{"compound": "sodium lanthanum hafnium oxide (NaLaHf2O6)", "space_group": "I-42m", "method": "DFT (PBE)", "hole eff. mass (directional harmonic avg.) [m₀]": 1.257}
{"compound": "Pt3Zn3AlSi", "space_group": "Amm2", "method": "DFT (PBE)", "formation energy from the elements [eV atom⁻¹]": -0.5}
{"compound": "indium gallium arsenide (In2GaAs3)", "space_group": "Imm2", "system": "+1% biaxial strain parallel to (001)", "method": "SevenNet-l3i5 (machine-learned potential)", "average volume per atom [A^3/atom]": 28}
{"compound": "intermetallic AgCu5Al2", "space_group": "R-3m", "method": "PET-OMat-S (machine-learned potential)", "elastic constant C44 [GPa]": 31.38, "ν (Hill average)": 0.386, "isotropic aggregate VP [km/s]": 4.693, "aggregate shear-wave velocity VS [km/s]": 2.022, "Debye temperature (elastic) [K]": 287.6}
{"compound": "Mo2SSe2Te", "space_group": "P3m1", "system": "under uniaxial strain of -0.75% in the [0001] direction", "method": "GW (G0W0@PBE)", "theoretical E_gap [eV]": 0.8}
{"compound": "hexagonal indium(III) nitride", "system": "+0.5% biaxial strain parallel to (11-20)", "method": "SevenNet-l3i5+D3(BJ) (machine-learned potential)", "elastic strain energy [meV atom⁻¹]": 0.511, "average of the two in-plane principal stresses (tension taken as positive) [GPa]": 1.035}
{"compound": "Co2FeAl", "space_group": "Fm-3m", "system": "+0.5% uniaxial strain along [001]", "method": "DFT (PBE)", "remark": "doubtful", "electronic density of states near the Fermi level (within about 0.2 eV) [states/eV per atom]": 0.254, "electron spin polarization in an energy window around EF [%]": 71.30}
{"compound": "orthorhombic sodium hydroxide", "system": "under uniaxial strain of -0.5% in the [100] direction", "method": "PET-OMAD-S (machine-learned potential)", "remark": "doubtful: it relaxed to a cell whose proportions differ from the given one's by over 8%", "elastic strain energy [meV atom⁻¹]": -0.008, "uniaxial stress σ (positive in tension) [GPa]": -0.329}